Computed values

- ordered GaSe0.5S0.5 (P-6m2), V(S)^0 center, periodic cell with 32 atoms: r2SCAN+D3(BJ) calculated largest energy gap near the Fermi level 0.559 eV, calculated HOMO-LUMO gap 0.559 eV